First-principles data

compound	space group	functional	remark	net magnetization [μB per atom]
CoSnSi	F-43m	r2SCAN	-	0.0
CsGdCdTe3	Cmcm	r²SCAN+rVV10	-	0.0
defect chalcopyrite ZnGa2S4	I-4	r²SCAN+rVV10	-	0.0
Ta2Nb5Mo4	C2/m	r2SCAN	-	0.0
Nb2O2(Se2O5)(SeO3)2	Pc	r2SCAN	-	0.0
PdSe2	C2/c	r²SCAN+rVV10	-	0.0
SiTeS	Pbcm	r2SCAN	-	0.0
InSe	Pnnm	r²SCAN+rVV10	-	0.0
Cu2HgSnTeS3	Cm	HSE06	-	0.0
Cd2Sb2AsI	C2/c	r²SCAN+rVV10	-	0.0
CdIn2SnAs4	I-42m	r2SCAN	-	0.0
YAlSe3	P21/c	r2SCAN	-	0.0
BaCu	Cmcm	rev-vdW-DF2	-	0.0
ordered AlSb0.75As0.25	P-43m	r²SCAN+rVV10	-	0.0
SrGa2Se4	Cccm	r²SCAN+rVV10	-	0.0
ordered MgTe0.5Se0.5	R3m	HSE06+D3	-	0.0
GaAl2P3	P3m1	r²SCAN+rVV10	-	0.0
La2IrAu	P21/m	r2SCAN	-	0.0
ordered Mg0.25Zn0.75O	Cm	HSE06	-	0.0
Sc2Ge2O7	P21/c	r2SCAN	-	0.0
MnPd12Bi3	P4/mmm	r2SCAN	the magnetic order is undecided	0.0
Sc5As2Se4	C2/m	r²SCAN+rVV10	-	0.0
Zn2Al2S5	P21	r²SCANh	-	0.0
α-EuB2O4	-	r2SCAN	the magnetic order is undecided	1.0
YZnSi	P63/mmc	r2SCAN	-	0.0
LiMgIrIn	F-43m	r2SCAN	-	0.0
TbAgSn	P63mc	r2SCAN	4f moments left out	0.0
NbO(AsO4)	Cc	r2SCAN	-	0.0
ZnBe3Te4	P-43m	HSE06	-	0.0
kesterite Cu2BeSnSe4	-	HSE06	-	0.0
Cs5AgTi6Se27	P31c	r²SCAN+rVV10	-	0.0
Ag2NiF6	P21/c	r2SCAN	-	0.0